{"formula": "PtSnZrSeS5", "sg": "Cm", "xc": "rev-vdW-DF2", "volume [Å³ per atom]": 21.8}
{"formula": "IrRuBaAs2", "sg": "I-4m2", "case": "(100) face, 6.1 Å film", "xc": "r2SCAN+SOC", "density of states within about 0.2 eV of the Fermi level [states/eV per atom]": 0.537}
{"formula": "Al2Ga5Sb7", "sg": "P1", "case": "Cd incorporated on the Ga sublattice (Cd_Ga) (site 1 of 3), 1 in 10", "xc": "r2SCAN", "substitution energy [eV]": 0.69}
{"formula": "VK2FCl4", "sg": "P4/mmm", "case": "neutral vanadium vacancy (Vac_V), 32-atom cell", "xc": "r2SCAN+rVV10", "net spin moment of the cell [μB]": 3.037, "largest spin moment on one atom [μB]": 0.921}
{"formula": "WSrBa2O6", "sg": "C2/m", "case": "(010) face, 9.0 Å film", "xc": "rMS-RPBEl", "remark": "doubtful: it includes the strain energy of another functional's geometry", "surface energy [J/m²]": 0.80}
{"formula": "CuPd2Zr", "sg": "I4/mmm", "xc": "HSE06", "density of states within about 0.2 eV of the Fermi level [states/eV per atom]": 0.334, "mean Fermi velocity [10⁵ m/s]": 6.151}
{"formula": "CsRbLiSb", "sg": "P21/m", "xc": "revTPSS", "volume [Å³ per atom]": 41.7}
{"formula": "paramontroseite VO2", "sg": "Pnma", "case": "Mn substituting for V, 1 in 8", "xc": "HSE06", "density of states within about 0.4 eV of the Fermi level [states/eV per atom]": 0.001, "net spin moment of the cell [μB]": 10, "largest spin moment on one atom [μB]": 2.813}
{"formula": "ZrTaSi", "sg": "I4/mmm", "case": "(001) surface, 14.6 Å film", "xc": "r2SCAN+SOC", "surface energy [J/m²]": 1.85}
{"formula": "SnAg2Se3", "sg": "Imm2", "xc": "PET-OMat-S (machine-learned potential)", "shear modulus (Hill average) [GPa]": 12.45, "Young's modulus (Hill average) [GPa]": 34.06, "Poisson's ratio (Hill average)": 0.368, "longitudinal speed of sound in a polycrystal [km/s]": 3.290, "transverse speed of sound in a polycrystal [km/s]": 1.503, "elastic Debye temperature [K]": 164.7}
{"formula": "Ti2AlN", "sg": "P63/mmc", "case": "Na substituting for Al, 1 in 8", "xc": "r2SCAN+SOC", "density of states within about 0.4 eV of the Fermi level [states/eV per atom]": 0.495}
{"formula": "HgPF6Br", "sg": "P1", "xc": "vdW-DF3-opt2", "remark": "doubtful: it includes the strain energy of another functional's geometry", "formation energy [eV per atom]": -2.10}